Calculated properties

Compound	Space group	Case	Method	Remark	Result
bare θ-TaN(0001), ending in Ta	-	surface Ta atom (bonded to H and 3 N, and to Si of the adsorbate; level with the adsorbate-free surface's top heavy atom) beside reacted SiMe3(NMe2) (split into C4H12NSi (on Ta), CH2 (on Ta) and H (on Ta)), surface concentration Γ = 1.12 nm⁻²	PBEsol ΔSCF on r²SCAN+rVV10 geometries	its lab check passed, but had no case like this; the surface is metastable, as it has a lower form; other products may be lower	ΔBE(Ta 4f7/2) vs. the substrate peak -0.76 eV
surface reaction H2O(ads) + O(ads) → 2 OH(ads) on Al/Ru-terminated RuAl(110)	-	-	rev-vdW-DF2	-	transition-state O–H bond length for the bond being broken 1.19 Å; TS H···O distance (bond formation) 1.27 Å; magnitude of the TS imaginary frequency with the slab atoms held fixed 929 cm-1; total net Bader charge of the adsorbed species in the TS geometry -1.41 e; ZPE correction to the forward barrier -0.11 eV
amorphous In-Ga oxide (In:Ga = 3:1)	-	O atom (bonded to 4 In; 2.58 Å from the defect) at an O vacancy holding one H (charge +1; as H on metal; the missing O was bonded to 4 In; nearest metals In at 1.9 Å, In at 2.3 Å, In at 2.6 Å, In at 2.8 Å and In at 3.3 Å)	r2SCAN meta-GGA	such values missed their lab check; a learned potential made the glass	¹⁷O quadrupolar coupling constant C_Q 1.90 MHz; η_Q 0.80
diamond(100)-(2×1), with one H on each dimer atom	-	etch step (*C)2(*CH)CH + HF(g) + HF(g) → (*C)2(*CH)CF + HF(g) + H2(g) (HF replacing H, with a second HF as the proton's relay), 1.01 nm² cell	r²SCAN+rVV10	-	bond length d_C–F in the product for the bond formed in the reaction 1.40 Å
a-InGaZnO4 (cooling rate 3 K/ps)	-	O atom (bonded to 1 In and 2 Ga; 2.59 Å from the defect) at an O vacancy with one H 3.4 Å away (charge -1; as H on metal; the missing O was bonded to 2 Ga and 2 Zn; the metals nearest to the vacant site are Zn at 1.3 Å, Zn at 1.6 Å, Ga at 2.3 Å, In at 2.8 Å and Ga at 3.2 Å)	HSE06 on r²SCAN geometries	such values missed their lab check; a learned potential made the glass; it may ionize in a larger cell; metals trap two of the electrons, and in HSE06 such forms are almost never as stable as charge +1	¹⁷O quadrupolar coupling constant C_Q 5.17 MHz
initially bare Ge(100), with buckled dimers (p(2×2)), after adsorbing 7.8 I per nm²	-	removal of one surface atom as GeI4(g), 1.28 nm² cell	HSE06//r²SCAN+rVV10	not checked against measurements; a rebuilt layer, which a real surface needn't reach; an upper bound	minimum removal energy over the sites sampled, any ligands coming from the surface 1.08 eV
C diffusion along the Σ7 (111) twist grain boundary in fcc Cu	-	-	DFT (PBEsol)	the same calculation in r2SCAN missed its lab check	E_a along [3-2-1], with any defect formation energy included 0.79 eV; E_a along [14-5], with any defect formation energy included 0.79 eV; activation energy difference relative to bulk diffusion, along the easiest direction -0.41 eV; lowest grain-boundary diffusion activation energy relative to bulk, including the segregation energy -0.99 eV
amorphous ternary oxide containing gallium and zinc in a mole ratio of 1 to 5	-	Zn atom (bonded to 4 O; 3.84 Å from the defect) at an O vacancy (charge 0; the missing O was bonded to 1 Ga and 2 Zn; nearest metals Zn at 1.6 Å, Zn at 1.6 Å, Ga at 2.4 Å, Zn at 2.7 Å and Zn at 2.8 Å)	r2SCAN meta-GGA	not checked against measurements; a learned potential made the glass; with the core hole its sign may differ	initial-state Zn 1s core-level binding energy shift relative to the Zn average in the defect-free film -0.12 eV; initial-state Zn 1s core-level shift (CLS) from the same atom's binding energy in the pristine structure 0.10 eV
amorphous In-Zn oxide (In:Zn = 1:2)	-	Zn atom (bonded to 4 O; 2.73 Å from the defect) at an O vacancy with one H 2.5 Å away (charge -1; as H on metal; the missing O was bonded to 1 In and 3 Zn; the metals nearest to the vacant site are In at 1.6 Å, Zn at 1.8 Å, Zn at 1.8 Å, Zn at 2.1 Å and In at 3.4 Å)	r2SCAN meta-GGA	not checked against measurements; a learned potential made the glass; it may ionize in a larger cell; metals trap two of the electrons, and in HSE06 such forms are almost never as stable as charge +1; without the cell's charged background, about 0.2 eV higher per unit of positive charge; with the core hole its sign may differ	initial-state Zn 1s core-level binding energy shift relative to the Zn average in the defect-free film 0.14 eV; initial-state Zn 1s core-level shift (CLS) from the same atom's binding energy in the pristine structure -0.11 eV
amorphous ternary oxide containing indium and gallium in a mole ratio of 1 to 1	-	In atom (with a share of the trapped electrons; neighbours O at 2.09, 2.17, 2.18 and 2.25 Å; nearest metal In at 3.02 Å; 2.69 Å from the defect) at interstitial H (charge -1; as a hydroxyl; nearest metals Ga at 2.3 Å, In at 2.6 Å, In at 2.7 Å, Ga at 2.7 Å and Ga at 2.7 Å)	r2SCAN meta-GGA	a learned potential made the glass; metals trap two of the electrons, and in HSE06 such forms are almost never as stable as charge +1; includes a lasting rearrangement of the glass	additional s electron count in the atom's sphere compared with its defect-free value 0.09
pristine InAs(110)	-	Cl atom (in Cl3Ti; bonded to Ti; one of 3 alike) of the adsorbed product of the step TiCl4 → TiCl3* + Cl*, surface concentration Γ = 0.64 nm⁻²	r²SCAN ΔSCF on r²SCAN+rVV10 geometries	its lab check passed, but had no case like this; the product may have lower forms	Cl 2p3/2 core ionization energy (relative to the vacuum level of the surface with no adsorbate, calibrated using one experimental peak) 204.22 eV
reaction Ru(tmm)(CO)3* + O* → Ru(CH2C(CH)CH2)(CO)3* + OH* on Ru(10-15) precovered with 8.9 O per nm²	-	1.69 nm² cell, tmm: trimethylenemethane	rev-vdW-DF2	this method missed its lab check on clean surfaces' barriers; the layer rearranges into a higher form than its reference, and a lower one may exist; an adsorbed state may be short-lived; the layer rearranges into a lower form than its reference; the layer has a lower arrangement that the search missed; the barrier may be far too high, as the path may not begin at the reactant's lowest pose; the search may have missed a lower arrangement of the layer	activation energy relative to the separately adsorbed reactants 1.73 eV
threefold-coordinated In atom (two P neighbors, one O neighbor, one dangling bond) near the Al2O3/In-terminated InP(001) interface	-	0.5 Å into the InP from interface 1, the upper cation-terminated (001) face of InP against Al2O3, total charge 0, reaction: In• + HCl → In-Cl + H	LC-ωPBE	one path at one site in one model; not checked against measurements	E(separated products) − E(separated reactants) 0.45 eV
ferroelectric orthorhombic HfO2	-	(Zr_{Hf} + Y_{Hf}) complex, charge +1, spin 1, about C1 symmetry, nucleus: Hf with 7 O at 2.05 to 2.21 Å, 4.2 Å from the atom with the most spin	DD-PBE0 on HSE06 geometries	the electron may be partly the host's own	Voronoi spin population of the atom -0.018 electrons
SiO2 layer on the (1-100) surface of GaN	-	Ga atom (bonded to 3 N at 1.98 to 2.03 Å and 1 Ga at 2.62 Å; 1.8 Å from the defect's centre; 3.8 Å into the GaN from the interface) at an N vacancy (charge -1; 4.4 Å into the GaN from the interface) in a stack	HSE06 ΔSCF	atoms' shifts narrowly missed their lab check; one small model of the interface	Ga 2p CLS vs. the same atom with the defect absent -0.97 eV
isolated slab with 6 metal-atom layers built from bulk ferroelectric Pca21 Hf0.5Zr0.5O2 in the (111) orientation	-	polar axis c, Hf and Zr in alternate planes, 1×2 cell, with 2 × (OH⁻ added on the positive face and H⁺ added on the negative face), doped with 1 Si for Hf per 91 Å² cell, dopants in the outermost cation layer at the polarization's negative face	one-shot HSE06 on r²SCAN+rVV10 orbitals and geometries	the same calculation in r2SCAN+rVV10 missed its lab check	E_seg(Si) relative to a mid-film site (negative means segregation is preferred) -1.664 eV per Si
(01-12) surface of InF3	-	ligand transfer F* + Zn(CH3)2 → CH3* + ZnF(CH3), which hands CH3 to a top In atom (originally bonded to 6 F), lateral cell area of 1.17 nm²	r²SCAN+rVV10	the product has a lower form	difference in zero-point vibrational energy between the separated products and the separated reactants 0.00 eV
thermal ALD of HfN on Hf/N-terminated HfN(100) using HfF4, NH3 and H2 in sequence	-	doses: 10 Pa for 2 s then 100 Pa for 10 s then 100 Pa for 10 s, with 5 s purges	a mean-field microkinetic model on optB88-vdW//rev-vdW-DF2 (worse than guessing on published processes)	this model missed its lab check; the model lacks some of a nitride's states, so a lack of growth may be false; no growth of HfN; that may be false, as this functional puts deposition too far uphill	net per-cycle Hf growth at 100 °C 0.00 atoms/nm²; net per-cycle N growth at 100 °C 0.0087 atoms/nm²; net per-cycle Hf growth at 200 °C 0.00 atoms/nm²; net per-cycle N growth at 200 °C 0.00 atoms/nm²; net per-cycle Hf growth at 300 °C 0.00 atoms/nm²; net per-cycle N growth at 300 °C 0.00 atoms/nm²
aqueous cleavage of the Si-B bond of SiH2(OH)-BH3⁻ (a cluster model of boron-doped silicon) by F⁻ with NH4⁺	-	direct mechanism with no adduct intermediate, 3 additional explicit waters, preformed etchant complex at 1 mol/L	ωB97M-V/C-PCM//B3LYP-D4	this method missed its lab check	Gibbs free energy barrier at 25 °C (largest rise from the reactants or any preceding minimum) 117.7 kJ/mol; per-bond log10 TST rate (rate in s⁻¹) for 1 M preassociated etchant at T = 25 °C -7.8
pristine TiC(100) surface	-	etch step CF4(g) → CF3 (near the surface, with no covalent bond to it) + F (on 1 Ti) (CF4 breaking its C-F bond), lateral cell area of 1.21 nm²	r²SCAN+rVV10	-	zero-point energy contribution to the activation energy from the adsorbed state -0.10 eV; zero-point vibrational energy correction to the TS energy, with separated reactants as the zero of energy -0.09 eV; ZPE contribution to the adsorption energy of the unreacted adsorbed state 0.02 eV; ΔE_ZPE for the reaction, from isolated reactants to product -0.08 eV
Co3 adsorbed on NH2-terminated α-cristobalite SiO2(101) with 4.9 groups per nm²	-	most favorable adsorption geometry found, cluster unreacted with the surface	r²SCAN+rVV10	this method missed its lab check; may include a change of the surface itself; the surface is metastable, as it has a lower form; the flat form isn't level	average adatom–adatom binding energy per atom of the cluster, isolated-adatom reference (positive = attractive) 0.61 eV; binding energy per atom relative to free atoms (positive = bound) 2.13 eV
4-layer GaS with AbbA CaaC AccA CaaC stacking	-	atomic planes listed from the bottom, A/B/C for anions and a/b/c for cations	rev-vdW-DF2 with spin-orbit coupling	not checked against measurements	fraction of the CBM probability density in layer 1 from the bottom 19 %; fraction of the CBM probability density in layer 2 from the bottom 30 %; fraction of the CBM probability density in layer 3 from the bottom 31 %; fraction of the CBM probability density in layer 4 from the bottom 20 %
WC	P-6m2	free-standing [10-10] NW (diameter 1.49 nm), 84 atoms/cell, cell formula W42C42	PBEsol on rescaled r²SCAN geometries	functionals differ widely on its moments	largest local magnetic moment on any atom 0.00 Bohr magnetons
HfZrO4	Pc	(Ti_{Hf} + La_{Hf}) complex, polar orthorhombic phase, Hf and Zr in alternate (001) planes, charge 0, spin 1/2, about C1 symmetry, nucleus: Ti with 7 O at 1.86 to 2.40 Å, part of the defect, 2.16 Å from the atom with the most spin	HSE06 hybrid DFT	not checked against measurements; a lower, rearranged state exists	⁴⁷Ti quadrupolar coupling constant 38.9 MHz; quadrupolar asymmetry parameter η_Q 0.89
the aqueous reaction H3PO4 + Zn(OH)(SeH)(H2O)2 → Zn(OH)(OP(O)(OH)2)(H2O)2 + SeH2	-	undissociated molecules at 1 mol/L in pure water, no explicit solvent	DLPNO-CCSD(T)/CBS//B3LYP-D4 plus ωB97M-V/SMD solvation	checked against only a few measurements	Gibbs free energy of reaction at 25 °C -7.6 kJ/mol
aqueous-phase reaction [Pb(C3H4N2)(H2O)4]²⁺ + C3H4N2 → [Pb(C3H4N2)2(H2O)4]²⁺	-	ligand, in any protonation state: pyrazole	PBE0-D3(BJ)/SMD//B3LYP-D4 with no outer waters	the same calculation in ωB97M-V/SMD missed its lab check; the method's mean absolute error on like measurements is 10.0 log units	binding constant expressed as log10 K at 25 °C -0.8
Si3N4(0001) (β phase) covered by NH2 at 6.0 per nm² and NH at 6.0 per nm²	-	etch step (*N)HfF3 + HCl(g) → *NH + HfClF3(g) (HCl breaking the last Hf-N back bond; once the site has reacted with 2 HF; Hf in place of the reacting Si atom; the site also has a dative bond to *NH2), lateral cell area of 1.50 nm²	HSE06-D3(BJ)//r²SCAN+rVV10	r2SCAN+rVV10 missed its lab check on barriers; a higher saddle may lie on the way	E(TS) − E(adsorbed state) 1.82 eV; transition-state energy relative to the separated reactants 0.69 eV; reverse barrier from the adsorbed products 2.19 eV; overall activation barrier including product desorption (maximum energy increase from any state to a subsequent one) 2.27 eV
GeSe2 (amorphous)	-	reaction Ge-Se + HF → Ge-F + H-Se of one molecule with one Ge-Se bond, attack on Ge bonded to 4 Se, cleaving one typical 2.41 Å bond to Se that bridges 2 Ge at 103°	PBE0-D3(BJ) on r²SCAN+rVV10 geometries	barely checked against measurements; a learned potential made the glass; probably about 0.2 eV too low, to judge by coupled cluster on molecules; a higher saddle may lie on the way	barrier to reaction from the molecule's energetically most favourable state beside the bond 1.42 eV
wurtzite GaN	P63mc	As on N's site next to Cd on Ga's site, charge 0, spin 1/2, about Cs symmetry, nucleus: Ga with 3 N at 1.92 to 1.94 Å and 1 As at 2.27 Å, 2.27 Å from the atom with the most spin, mean of 2 alike	HSE06 hybrid DFT	the isotropic part lacks core polarization	⁶⁹Ga principal hyperfine coupling constant (smallest in magnitude) -42.9 MHz; middle principal value of A(⁶⁹Ga) by magnitude -49.5 MHz; largest-magnitude principal value of the ⁶⁹Ga hyperfine tensor -50.7 MHz
amorphous In-Ga-Zn oxide (In:Ga:Zn = 1:3:6)	-	O atom (of a hydroxyl; neighbours Ga at 1.92 Å (which has 4 O), Zn at 1.98 Å (4 O); H at 0.980 Å; 0.98 Å from the defect) at interstitial H (charge -1; as a hydroxyl; nearest metals Zn at 2.4 Å, Ga at 2.4 Å, Ga at 2.6 Å, Ga at 2.8 Å and Zn at 3.1 Å)	r2SCAN meta-GGA	such values missed their lab check; a learned potential made the glass; metals trap two of the electrons, and in HSE06 such forms are almost never as stable as charge +1	¹⁷O quadrupolar coupling constant C_Q -5.31 MHz; η_Q 0.86
bond scission of adsorbed Mo(CH2CHCHCH2)3 that gives Mo(CH2CHCHCH2)2(CH2CHCCH2)* and H* on molybdenum (110)	-	-	harmonic transition-state theory on RPBE//rev-vdW-DF2	the barrier may be far too high, as the path may not begin at the reactant's lowest pose	log10(k_f/s⁻¹) at 200 °C 4.7; log10(k_f/s⁻¹) at 300 °C 6.4; log10(k_f/s⁻¹) at 400 °C 7.6
hydroxylated wurtzite ZnO(0001), with 5.6 bridging OH per nm²	-	band of the bend of OH bonded to Zn (one mode per cell) at the reacting site after the step O-H* + HfCl4 → O-HfCl3* + HCl, 1.1 nm² cell	rev-vdW-DF2	not checked against measurements; the slab has an unscreened polarization field; the product may have lower forms	IR intensity per cell from the dynamic dipole normal to the surface 6.4 km/mol